Simulation summary

Si4O5N2 on Si(001), Si dangling bond (backed by three Si, a model of the Pb1 centre) near the interface, 1.0 Å into the Si from interface 2, total charge 0, reaction: Si• + NH3 → Si-NH2 + H
functional: LC-ωPBE
remark: one path at one site in one model; the bonds that change differ from those named; the released atom ends up bonded, not free; not checked against measurements
energy of the final state relative to the neutral dangling bond alone and NH3 in the gas: 0.69 eV